Computed values

Ag2 La3 N1 (Cmmm) | DFT (r2SCAN) | electrons per atom (filled shells, La 5d): 2.0 | band centre from the Fermi level (filled shells, La 5d): -1.85 eV | electrons per atom (filled shells, La 4f): 0.2 | band centre from the Fermi level (filled shells, La 4f): -1.96 eV | electrons per atom (filled shells, Ag 4d): 9.7 | band centre from the Fermi level (filled shells, Ag 4d): -5.19 eV
SrGe (Cmcm) | DFT (r2SCAN) | electrons per atom (filled shells, Ge 4s): 1.6 | band centre from the Fermi level (filled shells, Ge 4s): -8.27 eV | electrons per atom (filled shells, Ge 4p): 3.5 | band centre from the Fermi level (filled shells, Ge 4p): -2.17 eV
La1 O7 U2 (P21/m) | r²SCAN+U | electrons per atom (filled shells, La 5d): 1.1 | band centre from the valence band top (filled shells, La 5d): -4.17 eV | electrons per atom (filled shells, La 4f): 0.2 | band centre from the valence band top (filled shells, La 4f): -3.01 eV | electrons per atom (filled shells, U 6d): 1.5 | band centre from the valence band top (filled shells, U 6d): -4.62 eV
Bi3 O6 Y1 (R-3) | DFT (r2SCAN) | electrons per atom (filled shells, Y 4d): 1.2 | band centre from the valence band top (filled shells, Y 4d): -2.97 eV | electrons per atom (filled shells, Bi 6s): 1.7 | band centre from the valence band top (filled shells, Bi 6s): -8.19 eV | electrons per atom (filled shells, Bi 6p): 1.4 | band centre from the valence band top (filled shells, Bi 6p): -3.46 eV
K3 La3 Se8 U1 (R-3m) | r²SCAN+rVV10 | electrons per atom (filled shells, K 3p): 6.0 | band centre from the valence band top (filled shells, K 3p): -13.73 eV | electrons per atom (filled shells, La 5d): 1.7 | electrons per atom (filled shells, La 4f): 0.2 | band centre from the valence band top (filled shells, La 4f): -1.59 eV | electrons per atom (filled shells, U 6d): 2.3
S2 Si1 Sr2 Te2 (P21/m) | r²SCAN+rVV10 | electrons per atom (filled shells, Si 3p): 2.4 | electrons per atom (filled shells, Te 5s): 1.8 | band centre from the valence band top (filled shells, Te 5s): -10.62 eV | electrons per atom (filled shells, Te 5p): 4.9 | band centre from the valence band top (filled shells, Te 5p): -1.93 eV | electrons per atom (filled shells, S 3p): 5.0
libethenite-type cobalt hydroxyphosphate | r²SCAN+U | electrons per atom (filled shells, O 2p): 5.1 | band centre from the valence band top (filled shells, O 2p): -4.13 eV
Cu1 O1 Sb1 Se2 Sr1 (P21/m) | DFT (r2SCAN) | electrons per atom (filled shells, O 2p): 5.1 | band centre from the valence band top (filled shells, O 2p): -3.85 eV | electrons per atom (filled shells, Se 4p): 4.9 | band centre from the valence band top (filled shells, Se 4p): -2.99 eV
Mn1 Ru2 V1 (P4/mmm) | DFT (r2SCAN) | electrons per atom (filled shells, V 3d): 3.8 | band centre from the Fermi level (filled shells, V 3d): -2.76 eV | electrons per atom (filled shells, Mn 3d): 5.5 | band centre from the Fermi level (filled shells, Mn 3d): -3.05 eV | electrons per atom (filled shells, Ru 4d): 7.4 | band centre from the Fermi level (filled shells, Ru 4d): -3.15 eV
SrCaMnTe3 (Cmcm) | r²SCAN+rVV10 | electrons per atom (filled shells, Mn 3d): 5.4 | band centre from the valence band top (filled shells, Mn 3d): -2.85 eV | electrons per atom (filled shells, Te 5s): 1.8 | band centre from the valence band top (filled shells, Te 5s): -10.25 eV | electrons per atom (filled shells, Te 5p): 5.2 | band centre from the valence band top (filled shells, Te 5p): -1.76 eV
Al1 Bi1 O3 (P21/c) | DFT (r2SCAN) | electrons per atom (filled shells, O 2p): 5.1 | band centre from the valence band top (filled shells, O 2p): -2.75 eV
Co1 Ni1 Se4 (P21/c) | DFT (r2SCAN) | electrons per atom (filled shells, Ni 3d): 8.6 | band centre from the Fermi level (filled shells, Ni 3d): -2.87 eV | electrons per atom (filled shells, Co 3d): 7.8 | band centre from the Fermi level (filled shells, Co 3d): -2.00 eV | electrons per atom (filled shells, Se 4p): 4.3 | band centre from the Fermi level (filled shells, Se 4p): -4.44 eV